PBEsol + harmonic transition-state theory on rescaled r2SCAN geometries and vibrations gives C interstitial migration in copper in Fm-3m (in 1 bar CH4 + 1 bar H2, dilute limit assumed, compound phases excluded) (remark: the same calculation in r2SCAN missed its lab check on diffusivities) a log10 permeability in atoms/(m·s) at 100 °C of -35.5, a log10 permeability in atoms/(m·s) at 400 °C of -7.0 and a log10 permeability in atoms/(m·s) at 800 °C of 6.5.